Computed values

| crystal | symmetry | system | theory | remark | result | measured |
|---|---|---|---|---|---|---|
| double perovskite strontium magnesium tungstate | No. 87 | -2% biaxial strain in the (001) plane | DFT-r2SCAN | - | softest optical mode frequency at q = 0 (negative if unstable) 91.44 1/cm; ε<sub>∞</sub> (isotropic average) 4.072; direction-averaged n(0) 2.018; birefringence Δn (n<sub>e</sub> − n<sub>o</sub>) 0.017 | - |
| CdPbO<sub>2</sub> | - | two-dimensional crystal | DFT (LDA) | - | softest optical mode frequency at q = 0 (negative if unstable) 107.0 1/cm | - |
| orthorhombic SiGe | No. 51 | -1% biaxial strain in the (100) plane | PET-OMAD-S (machine-learned potential) | - | softest optical mode frequency at q = 0 (negative if unstable) 90.27 1/cm | - |
| CoAl3 | P4/mmm | - | DFT-r2SCAN | - | softest optical mode frequency at q = 0 (negative if unstable) 117.6 1/cm | - |
| hexagonal NaAuTe | No. 194 | - | DFT-r2SCAN | - | softest optical mode frequency at q = 0 (negative if unstable) 19.39 1/cm | - |
| cubic Cu<sub>2</sub>NiSn | No. 216 | - | PET-OMat-S (machine-learned potential) | - | softest optical mode frequency at q = 0 (negative if unstable) 140.1 1/cm | - |
| orthorhombic chromium niobate | No. 65 | on the lattice of TiNbO4 | DFT-PBE | - | softest optical mode frequency at q = 0 (negative if unstable) -49.27 1/cm | - |
| BaSrZr2O6 | Amm2 | started as Amm2 | rigid-ion Morse (force field) | doubtful | softest optical mode frequency at q = 0 (negative if unstable) 75.84 1/cm | - |
| TiIrO4 | Cmmm | -2% uniaxial strain along [001] | DFT-PBEsol | - | softest optical mode frequency at q = 0 (negative if unstable) -98.59 1/cm | - |
| trigonal CdZnSe<sub>2</sub> | No. 156 | - | Stillinger-Weber (force field) | - | softest optical mode frequency at q = 0 (negative if unstable) 73.71 1/cm | - |
| tetragonal HfAuSiP | No. 129 | - | PET-OMAD-S (machine-learned potential) | - | softest optical mode frequency at q = 0 (negative if unstable) -79.25 1/cm | - |
| rhombohedral silicon carbide | No. 166 | - | SevenNet-l3i5 (machine-learned potential) | - | softest optical mode frequency at q = 0 (negative if unstable) 231.0 1/cm | - |
| hexagonal Au<sub>4</sub>In | No. 187 | - | DFT-PBEsol | - | softest optical mode frequency at q = 0 (negative if unstable) 18.09 1/cm | - |
| hexagonal InGaS<sub>2</sub> | No. 186 | on the lattice of InGaSe2 | PBE+D3(BJ) | - | softest optical mode frequency at q = 0 (negative if unstable) 13.34 1/cm | - |
| tetragonal Ge<sub>2</sub>SnTiO<sub>6</sub> | No. 123 | - | SevenNet-0 (machine-learned potential) | - | softest optical mode frequency at q = 0 (negative if unstable) -284.1 1/cm | - |
| tetragonal NaNbO<sub>2</sub>S | No. 123 | - | DFT-PBEsol | - | softest optical mode frequency at q = 0 (negative if unstable) -191.7 1/cm | - |
| triclinic Be<sub>2</sub>ZnCd<sub>3</sub>S<sub>6</sub> | No. 1 | - | SevenNet-0+D3(BJ) (machine-learned potential) | - | softest optical mode frequency at q = 0 (negative if unstable) 51.90 1/cm | - |
| orthorhombic SrHgAsBr | No. 25 | - | DFT-PBE | - | softest optical mode frequency at q = 0 (negative if unstable) 37.77 1/cm | - |
| GaAl6BAs8 | P-42m | - | PET-OMAD-S (machine-learned potential) | - | softest optical mode frequency at q = 0 (negative if unstable) 70.69 1/cm | - |
| lithium formate monohydrate (LiCH<sub>3</sub>O<sub>3</sub>) | - | - | PBE+D3(BJ) | - | softest optical mode frequency at q = 0 (negative if unstable) 50.38 1/cm | - |
| wurtzite GaP | P63mc | +1% uniaxial strain along [11-20], other dimensions held | GFN1-xTB (tight binding) | - | softest optical mode frequency at q = 0 (negative if unstable) 72.04 1/cm | - |
| rhombohedral SnGeSeTe | No. 160 | +2% uniaxial strain along [0001] | DFT-PBE | - | softest optical mode frequency at q = 0 (negative if unstable) 53.86 1/cm | - |
| HfCoNiSi2 | I-4m2 | - | PET-OMat-S (machine-learned potential) | - | softest optical mode frequency at q = 0 (negative if unstable) 135.1 1/cm | - |
| A-type lanthana | - | -1.5% biaxial strain in the (0001) plane | revPBE | - | softest optical mode frequency at q = 0 (negative if unstable) 93.64 1/cm; ε<sub>∞</sub> (isotropic average) 4.710; direction-averaged n(0) 2.170; birefringence Δn (n<sub>e</sub> − n<sub>o</sub>) -0.052 | unstrained La2O3 (P-3m1): electronic permittivity 4 (from refractive index squared), refractive index 2.03 (at 589 nm, only one index listed) |
| trigonal Zr<sub>3</sub>CN<sub>2</sub> | No. 164 | - | PET-OMAD-S (machine-learned potential) | - | softest optical mode frequency at q = 0 (negative if unstable) 137.4 1/cm | - |
| AlGaN2 | P3m1 | -3% biaxial strain in the (11-20) plane | PET-MAD-S 1.6 (machine-learned potential) | - | softest optical mode frequency at q = 0 (negative if unstable) 189.2 1/cm | - |
| orthorhombic Ba<sub>2</sub>BiNbO<sub>6</sub> | No. 25 | - | rVV10 | - | softest optical mode frequency at q = 0 (negative if unstable) -136.0 1/cm | - |
| NbTaMo2 | Fm-3m | - | DFT-PBEsol | - | softest optical mode frequency at q = 0 (negative if unstable) 190.5 1/cm | - |
| tetragonal Ni<sub>2</sub>PCl | No. 115 | +3% biaxial strain in the (001) plane | DFT-PBE | - | softest optical mode frequency at q = 0 (negative if unstable) 110.5 1/cm | - |
| rhombohedral Cd<sub>6</sub>Sb<sub>3</sub>As | No. 166 | - | MACE-MPA-0 (machine-learned potential) | - | softest optical mode frequency at q = 0 (negative if unstable) -47.66 1/cm | - |
| trigonal InGaP<sub>2</sub> | No. 156 | +1.2% biaxial strain in the (0001) plane | PET-MAD-S 1.6 (machine-learned potential) | - | softest optical mode frequency at q = 0 (negative if unstable) 67.24 1/cm | - |
| Y2PCl3 | P4/mmm | - | PET-MAD-S 1.6 (machine-learned potential) | - | softest optical mode frequency at q = 0 (negative if unstable) 21.21 1/cm | - |